Calculated properties

compound  space group  functional  result
RbCl2  I4/mmm, No. 139  GW (G₀W₀@r²SCAN)  calculated minimum direct band gap 6.124 eV
SnNi  P63/mmc, No. 194  r²SCAN  electronic DOS in a window of about ±0.4 eV centered on the Fermi energy 0.489 states/eV per atom
RbCsHOI  Cm, No. 8  r²SCAN  average electron effective mass 0.38 m_e
CuNiSr2Sb2  P-6m2, No. 187  r²SCAN  enthalpy of formation -0.78 eV per atom